Calculated properties

When Fe3Ru [Imm2] is calculated with PBEsol (remark: doubtful), the mixing energy relative to Ru and Fe in the P63/mmc structure is 59.06 meV/atom.